Simulation summary

Compound; Symmetry; Case; Method; E_surf [J m⁻²]
rhodium aluminide; P2_13; (110)-oriented surface; DFT (r2SCAN); 2.28
NiCoN; P4/mmm; (101) surface; DFT (r2SCAN); 1.51
antifluorite lithium sulfide; Fm-3m; (111)-oriented surface; DFT (r2SCAN); 0.39
intermetallic HfTi2; P6/mmm; (21-31)-oriented surface; DFT (r2SCAN); 2.18